First-principles data

* PtFe (Pmma, no. 51): PBEsol+DMFT largest screened d-shell local moment in the paramagnetic phase 2.480 Bohr magnetons, maximum equal-time d-shell moment 2.760 Bohr magnetons
* (11-20)-oriented RbZnP surface (P-6m2, no. 187), 10.1-Å-thick slab: HISS+SOC (remark: doubtful: it includes the strain energy of another functional's geometry) surface energy per unit area 0.46 J/m2
* (001)-oriented NiBi2O6 surface (P42/mnm, no. 136), 14.7-Å-thick slab: LDA (remark: doubtful: it includes the strain energy of another functional's geometry) surface energy per unit area 1.18 J/m2
* scandium iodide (R-3, no. 148), freestanding sheet, number of layers: 3: HISS computed minimum vertical band gap 3.861 eV